crystal, case, method, remark, C_Q(⁷¹Ga) [MHz], asymmetry parameter η of the electric field gradient tensor
"InGaZnO4 (amorphous, low density, 5.24 g/cm³)", "Ga atom (bonded to 4 O at 1.79 to 1.90 Å) (the higher in coupling of 2 such), defect-free, quenched sample 3", r2SCAN, such values missed their lab check; a learned potential made the glass, 15.0, 0.44